First-principles data

When Na4CeY3S8 (R-3m) is calculated with r2SCAN, the Ce 5d PDOS per atom integrated over occupied states is 1.8, the Ce 4f PDOS per atom integrated over occupied states is 1.2, the DOS-weighted average of E − E_VBM over occupied Ce 4f states is -0.32 eV, the Y 4d PDOS per atom integrated over occupied states is 1.7, the S 3p PDOS per atom integrated over occupied states is 4.9 and the DOS-weighted average of E − E_VBM over occupied S 3p states is -3.43 eV. We ran r2SCAN on MnNa₂Se₄U (P2/m) and found that its m(Mn) is 4.47 Bohr magnetons and its m(U) is 2.06 Bohr magnetons. We ran r2SCAN on BaMgGa4 (P6/mmm) and found that its Re(ε) at 633 nm is -9.4 and its imaginary part of the relative permittivity at 633 nm is 21. When AlNiRuTi (F4̄3m) is calculated with r2SCAN, the shortest Ni–Al bond length is 2.58 Å, the shortest Ti–Ni bond length is 2.58 Å and the shortest Ti–Ru bond length is 2.58 Å. When Ba₈In₂Mg (C2/m) is calculated with r2SCAN, the net magnetic moment μ is 0.09 μB/atom. When Mn₉O₁₆Zn₃ (P4̄m2) is calculated with r²SCAN+U, the V/N is 10.9 Å^3/atom. When Cs3AgMn2Br8 (P-3m1) is calculated with r²SCAN+U+rVV10, the maximum spin moment within an atomic sphere is 4.36 Bohr magnetons. When CeK₂N₄U (P2/m) is calculated with r2SCAN, the electron band mass is 5.30 mₑ. When AlP3O9 (Cc) is calculated with r2SCAN, the effective mass of electrons at an angle of 3° to [101̄] is 0.54 mₑ and the effective mass of electrons in the plane perpendicular to that direction is 0.53 mₑ. When ThOBr (R-3m) is calculated with r²SCAN+rVV10, the electron effective mass in the ab plane is 3.4 mₑ and the electron effective mass along the c axis is 1.8 mₑ. We ran r2SCAN on AuCNbTa (R3m) and found that its elastic constant C11 is 313 GPa, its elastic constant C12 is 147 GPa, its elastic constant C13 is 168 GPa, its elastic constant C33 is 340 GPa, its elastic constant C44 is 66.9 GPa and its elastic constant C14 is 0.3 GPa. When STe₂Y (Cmcm) is calculated with r²SCAN+rVV10, the ratio of absorption cross-section to particle volume for a small sphere suspended in water at wavelengths of 400 to 700 nm is 28 μm²/μm³ and the ratio of absorption cross-section to particle volume for a small sphere suspended in water at wavelengths of 700 to 1350 nm is 0.88 μm²/μm³. When SrMg5Au2 (Immm) is calculated with r2SCAN, the E_f is -0.46 eV per atom. We ran r2SCAN on HfIn₄Rh₅ (P4/mmm) and found that its mean imaginary dielectric constant ε₂ due to interband transitions at wavelengths of 800 to 2500 nm is 28. When HfN₂Sc (P6₃/mmc) is calculated with r2SCAN, the Sc 3d projected DOS at the Fermi level (states/eV per Sc atom) is 0.56, the Hf 5d projected DOS at the Fermi level (states/eV per Hf atom) is 0.28 and the N 2p projected DOS at the Fermi level (states/eV per N atom) is 0.081. We ran r²SCAN+rVV10 on bismuth sulfide (C2/m) and found that its Bi 6s PDOS per atom integrated over occupied states is 1.9, its DOS-weighted average of E − E_VBM over occupied Bi 6s states is -9.94 eV, its Bi 6p PDOS per atom integrated over occupied states is 2.2, its S 3p PDOS per atom integrated over occupied states is 4.6 and its DOS-weighted average of E − E_VBM over occupied S 3p states is -2.13 eV.